Simulation summary

At the HISS level, a (11-20)-oriented film of vanadium aluminum carbide (about 7 Å thick (on the ordered crystal's own axes), with Sn for the outermost Al) shows a work function Φ of 3.82 eV.